Calculated properties

crystal & space group & method & hole mass (harmonic mean over directions) [m_e] \\
\hline
MgPb$_{3}$SnS$_{5}$ & R3m & BLYP & 0.175 \\